Simulation summary

Compound & Space group & Functional & Result \\
\hline
Ca₂NBr & R3̄m & DFT-r2SCAN & density 3.56 g/cm³; energy above competing phases -126 meV/atom; cohesive energy 4.22 eV/atom \\
FeZrF6 & Immm & r²SCAN+U & density 3.20 g/cm³; energy above competing phases 22 meV/atom \\